Calculated properties

amorphous oxide with a metal composition of In:Ga:Zn = 5:1:6, Zn atom (bonded to 4 O at 1.93 to 2.02 Å), melt-quench model no. 6, without defects / LAK on r2SCAN geometries (remark: such values missed their lab check; a learned potential made the glass) / ⁶⁷Zn quadrupole coupling constant (C_Q) 18.8 MHz
zinc-blende GaP [F-43m], Si on P's site, charge 0, spin 1/2, about Cs symmetry, nucleus: P with 4 Ga at 2.36 to 2.39 Å, 3.82 Å from the atom with the most spin, mean of 2 alike / PBEsol on HSE06 geometries (remark: probably depends on the cell's size; sensitive to the k-mesh) / ∫(ρ↑ − ρ↓) dV over the atom's Voronoi cell 0.039 electrons
protolytic elimination of HF from HfF<sub>4</sub> + H<sub>2</sub>O<sub>2</sub> to form Hf(OOH)F<sub>3</sub> in the gas phase / PBE0-D3(BJ)//ωB97X-D3(BJ) (remark: the same calculation in ωB97M-V missed its lab check on transition metals' reaction enthalpies) / ΔH of reaction at 298 K 30.6 kJ/mol
magnesium monoxide (MgO), fluorine-for-oxygen substitution adjacent to a titanium-for-magnesium substitution, charge +1, spin 1, about C4v symmetry, nucleus: Ti with 5 O at 2.13 to 2.16 Å and 1 F at 2.24 Å, part of the defect and with the most spin / DD-PBE0 on HSE06 geometries / ∫(ρ↑ − ρ↓) dV over the atom's Voronoi cell 1.696 electrons
a free-standing (001) film of 6 cation layers cut from tetragonal (P42/nmc) ZrO2, indexed on a 3.6 × 3.6 × 5.2 Å cell, in-plane lattice relaxed, with areas as cut, bare / PBEsol on r2SCAN+rVV10 geometries (remark: not checked against measurements; the film left that phase as it relaxed, and what it became depends on the search) / surface excess energy per unit area relative to the parent crystal, averaged over both sides 0.790 J m⁻² / energy measured from that of the bulk P21/c monoclinic structure 291.0 meV per cation
amorphous Ga-Zn oxide (Ga:Zn = 1:2), O atom (bonded to 1 Ga and 3 Zn; 2.63 Å from the defect) at an O vacancy (charge 0; the missing O was bonded to 1 Ga and 3 Zn; nearest metals Zn at 1.6 Å, Zn at 1.7 Å, Ga at 1.8 Å, Zn at 2.3 Å and Zn at 3.5 Å) / r²SCAN (remark: such values missed their lab check; a learned potential made the glass) / electric quadrupole coupling constant C_Q of the O-17 nucleus 1.77 MHz / asymmetry parameter of the nuclear quadrupole interaction 0.75
reaction Mo((CH3)3CN)2Cl2* → Mo((CH3)3CN)2Cl* + Cl* on Mo(110) precovered with 5.7 CH3 per nm², lateral cell area: 1.75 nm² / harmonic transition-state theory on RPBE//rev-vdW-DF2 (remark: a ligand has nearly left the adsorbed molecule; the saddle has no imaginary mode on a rigid slab; may be too fast, as any rise to the separated fragments isn't counted; the reactant is unbound in this method, so this means little) / log10(k<sub>1</sub>/s⁻¹), forward step, T = 200 °C 9.7 / log10(k<sub>1</sub>/s⁻¹), forward step, T = 300 °C 10.1 / log10(k<sub>1</sub>/s⁻¹), forward step, T = 400 °C 10.4
N-for-O substitution with extra F near the interface of a-SiO<sub>2</sub> capping a-InGaZnO<sub>4</sub> (model 2), d<sub>int</sub> = 3.5 Å (in a-InGaZnO<sub>4</sub>, from interface #1) / r²SCAN (remark: one site in one model; one charge is only metastable; the glass itself may hold the carrier; includes a wider rearrangement of the stack; an unsure charge correction; the same calculation in HSE06 missed its lab check) / (+6/+4) charge transition level above the VBM of amorphous InGaZnO<sub>4</sub> -0.23 eV / (+4/+3) charge transition level above the VBM of amorphous InGaZnO<sub>4</sub> 1.83 eV
initially bare tetragonal SrTiO3(001), SrO-ended, after replacing 5.0 O per nm² by 2 F each, reaction O(surface) + 2 HF(g) → 2 F(surface) + H2O(g), 1.21 nm² cell / r2SCAN+rVV10 (remark: not checked against measurements; a rebuilt layer, which a real surface needn't reach) / mean differential reaction energy over the range from zero to this coverage -2.67 eV / mean energy change of the reaction on going from 2.5 nm⁻² to this coverage -2.71 eV
amorphous Na2Si2O5, one H2 molecule, at one cell's lowest site, centred 2.32 Å from the nearest atom of the undisturbed glass, closest contact H to O 2.33 Å, at rest / r2SCAN+rVV10 (remark: a learned potential made the glass) / QTAIM charge of the molecule -0.02 e / guest molecule bond length 0.754 angstrom / displacement of the most displaced atom of the amorphous host 0.06 angstrom / strain energy of the glass network 0.01 eV
gaseous SbS2, name: antimony disulfide / binary-encounter-Bethe (BEB) theory on G0W0 levels//ωB97X-D3(BJ) (remark: not checked against measurements) / total electron-impact ionization cross section Q<sub>ion</sub>(70 eV) 12.7 Å² / total electron-impact ionization cross section Q<sub>ion</sub>(100 eV) 11.6 Å² / total electron-impact ionization cross section Q<sub>ion</sub>(200 eV) 8.38 Å² / total electron-impact ionization cross section Q<sub>ion</sub>(500 eV) 4.57 Å² / total electron-impact ionization cross section Q<sub>ion</sub>(1000 eV) 2.68 Å²
ferroelectric orthorhombic (Pca2_1) HfO<sub>2</sub>(001) sandwiched between short-circuited Si-terminated WSi<sub>2</sub>(001) electrodes, 8 cation planes thick, tetragonal WSi2 strained to fit the film, abrupt single-domain model, polarization counted from cubic fluorite / RPBE on r2SCAN+rVV10 geometries (remark: the same calculation in r2SCAN+rVV10 missed its lab check; includes any change in the interface's bonding) / Φ<sub>n</sub>(P away from electrode) − Φ<sub>n</sub>(P toward electrode) -0.95 eV
amorphous ternary oxide containing indium and gallium in a mole ratio of 1 to 5, Ga atom (bonded to 4 O at 1.83 to 1.86 Å) (the highest in coupling of 3 such), melt-quench model no. 3, without defects / LAK on r2SCAN geometries (remark: such values missed their lab check; a learned potential made the glass) / ⁷¹Ga NMR quadrupolar coupling parameter C_Q 13.8 MHz
NH<sub>2</sub> on clean ZrN(100), not dissociated, surface concentration 0.73E14 cm-2 / RPBE (remark: the program warned about an electronic state) / shortest N(adsorbate)-Zr(surface) bond length 2.42 angstrom
single Al adatom on Co(0001) with both in-plane lattice constants reduced by 1.5% / RPBE (remark: the same calculation in r2SCAN+rVV10 missed its lab check on metal adatoms) / adsorption energy relative to the free atom (negative = bound) -3.083 eV
scandium trialuminide (Al<sub>3</sub>Sc) [Pm-3m], AuCu₃-type structure, shear strain on (110) in [001], with all other stresses allowed to relax / RPBE (remark: the same calculation in r2SCAN missed its lab check; in r2SCAN an instability sets in before the peak) / τ<sub>ideal</sub> (true shear stress, first peak) 14.7 GPa
H_i in the interfacial region of SiO<sub>2</sub> on Si(111), a-SiO<sub>2</sub> at 3.4 Å from interface 1, q = +1 with 1 bonded O, q = -1 with 1 bonded Si, Fermi level at E<sub>V</sub>(Si), against gas-phase H<sub>2</sub> molecules / r²SCAN (remark: one site in one model; not checked against measurements) / formation energy for a defect charge of +1 0.79 eV
gas-phase protonolysis TS for Sn(CH<sub>3</sub>O)Cl<sub>3</sub> + CH<sub>3</sub>OH → Sn(CH<sub>3</sub>O)<sub>2</sub>Cl<sub>2</sub> + HCl, on the singlet surface / ωB97X-D3(BJ) / distance between the Sn and Cl atoms of the bond being broken 2.97 angstrom / order of the breaking tin-chlorine bond from Mayer analysis 0.32 / distance between the H and O atoms of the bond being broken 1.34 angstrom / order of the breaking hydrogen-oxygen bond from Mayer analysis 0.27 / r_Sn–O (forming bond) 2.00 angstrom / forming-bond Sn-O Mayer BO 0.70
rearranged form of fluorinated α-Al2O3(1-102), with terminal F and bridging F, after adsorbing 6.6 HF per nm², A = 1.22 nm² per surface cell / r2SCAN+rVV10 (remark: a rebuilt layer, which a real surface needn't reach) / number of back bonds broken in the simulation cell 17
amorphous In-Ga oxide (In:Ga = 3:1), In atom (bonded to 5 O; 3.85 Å from the defect) at interstitial H (charge -1; as H on metal; nearest metals In at 1.9 Å, In at 2.0 Å, Ga at 2.7 Å, In at 3.2 Å and In at 3.2 Å) / r²SCAN (remark: not checked against measurements; a learned potential made the glass; usually not the lowest form at this charge; includes a lasting rearrangement of the glass; without the cell's charged background, about 0.2 eV higher per unit of positive charge; with the core hole its sign may differ) / initial-state In 1s core-level binding energy shift relative to the In average in the defect-free film -0.18 eV / change in the atom's initial-state In 1s binding energy on introducing the defect -0.03 eV
amorphous InGaZnO4 of low density (5.24 g/cm³), O atom (bonded to 2 Ga and 1 Zn; 3.87 Å from the defect) at an O vacancy with one H 4.2 Å away (charge -1; as H on metal; the missing O was bonded to 2 In and 1 Zn; the metals nearest to the vacant site are In at 1.6 Å, In at 1.8 Å, Zn at 2.2 Å, Zn at 2.6 Å and In at 3.4 Å) / r²SCAN (remark: not checked against measurements; a learned potential made the glass; metals trap two of the electrons, and in HSE06 such forms are almost never as stable as charge +1; without the cell's charged background, about 0.2 eV higher per unit of positive charge; with the core hole its sign may differ) / initial-state O 1s core-level binding energy shift relative to the O average in the defect-free film -0.48 eV / change in the atom's initial-state O 1s binding energy on introducing the defect 0.13 eV
aqueous cleavage of the Si-H bond of SiH-H on an edge of a ten-atom cage cut from silicon and capped with H, as on a (100) face (a cluster model of silicon) by HF with H3O⁺, with 3 extra waters treated explicitly, 1 mol L⁻¹ preassembled etchant, direct pathway involving no adduct / ωB97M-V/SMD//B3LYP-D4 (remark: this method missed its lab check) / E<sub>elec</sub>(RC) rel. to isolated reactants -23.8 kJ/mol / electronic energy of the transition state in which Si-F forms, Si-H breaks and 3 H are transferred, measured from the separated reactants 41.2 kJ/mol / ΔE<sub>el</sub>(separated reactants → product complex) -75.0 kJ/mol
gas-phase reaction NH3 + SiCl(OSiH3)3 → HCl + Si(NH2)(OSiH3)3, second reactant: a molecular model of a chloride; surface modeled: silica / ωB97X-D3(BJ) / ΔS<sub>rxn</sub> at 298 K and 1 bar -0.8 J/(mol K)
180° domain wall of (010) orientation in Zr<sub>0.875</sub>Ce<sub>0.125</sub>O<sub>2</sub> in its polar orthorhombic Pca2_1 structure, tetragonal pattern in antiphase across the wall, in-register polar layers, local Pbca (space group 61) arrangement, 168-site random-alloy model, one configuration only / r2SCAN on r2SCAN+rVV10 geometries (remark: not checked against measurements) / DW energy -12 mJ/m²